Calculated properties

PBEsol predicts that Fr2CuCl5 [P4/mmm] has a magnetic moment per atom of 0.09 μB/atom.
vdW-DF-C09 predicts that PbCdSe2 [P-4m2] has a volume of 33.6 Å³ per atom.
PBEsol predicts that CrAu5 [C2/m] (remark: not the ground state) has a magnetic moment per atom of 0.67 μB/atom.
HSE06 gives cubic GaP a calculated VBM–CBM gap of 2.28 eV. Experimentally, it has a band gap of 2.3 eV (zincblende, 300 K).
r²SCAN predicts that AlIn3N2PAs [P1] (-1% uniaxial strain along [001]) has a lowest zone-center optical phonon frequency (negative if imaginary) of 82.23 cm^-1.
PBEsol gives SnGe5N8 [Pm] (remark: doubtful: two programs disagree under PBEsol) a formation energy from the elements of -0.06 eV atom⁻¹.
Stillinger-Weber (force field) gives Hg4ZnSeTe4 [R3m] a polycrystalline shear modulus in the Voigt-Reuss-Hill approximation of 16.14 GPa, a Hill Young's modulus EH of 43.40 GPa, a c11 of 72.22 GPa, a c12 of 36.51 GPa, a c13 of 32.64 GPa and a c33 of 69.78 GPa.
PBEsol gives Mg5Se2STe2 [Cm] a formation energy from the elements of -1.08 eV atom⁻¹.
HSE06 predicts that Ta2Nb7 [C2/m] (-2% biaxial strain in the (100) plane) has a volume of 17.7 Å³ per atom.
PBEsol gives TaMo3 [P4/mmm] a volume of 15.9 Å³ per atom.
PBEsol predicts that Zr2CoRh [P4/mmm] has an incompressibility of 172 GPa.
vdW-DF-cx predicts that CuInSiS4 [I-4] (+1% biaxial strain in the (001) plane, other dimensions held) has a calculated direct band gap of 1.599 eV.
AM05 gives ScRhZn2Cd2 [Imm2] (remark: doubtful: the cell and its end members may not have kept one structure) a formation energy referenced to the F-43m phases of ScRhZn4 and ScRhCd4 of 49.12 meV per atom.
r²SCAN predicts that Cs3RbPb4I12 [Pm] has a volume of 46.0 Å³ per atom.
PET-OMat-S (machine-learned potential) predicts that Zr5TiSn2 [I4/mmm] has a volume of 21.7 Å³ per atom.
r2SCAN+D3(BJ) gives La2RhPd [Amm2] a formation energy from the elements of -0.81 eV atom⁻¹.
HISS gives FrK2TaO4 [I-42m] a calculated VBM–CBM gap of 5.78 eV.
PBEsol predicts that CaRuZn [Imma] has a D(E) averaged from about 0.2 eV below to about 0.2 eV above EF of 0.583 states/eV per atom, a polycrystalline shear modulus in the Voigt-Reuss-Hill approximation of 46.69 GPa, a Hill Young's modulus EH of 121.7 GPa, a ħω_p (directional average) of 4.274 eV, a directionally averaged resistivity–mean free path product of 13.23 10⁻¹⁶ Ω m² and a polycrystalline Poisson's ratio ν (Hill average) of 0.303.
AK13 gives TiSi3C4 [P-4m2] a mean high-frequency relative permittivity of 8.509 and a long-wavelength index of refraction (isotropic average) of 2.917.
PBEsol gives Lu6P3TeSe2 [C2/m] an incompressibility of 89 GPa.
HSE06 gives Hf2NiGa3 [R-3m] a calculated VBM–CBM gap of 0.00 eV.
HLE17 gives HgZn4S5 [I-4] a hole conductivity effective mass (directional harmonic mean) of 0.475 mₑ.
LDA gives Sn5GeSi3C3 [Cm] (+2% biaxial strain in the (010) plane) a volume of 20.1 Å³ per atom.
HSE06 gives CoSi [Pnma] a volume of 11.1 Å³ per atom.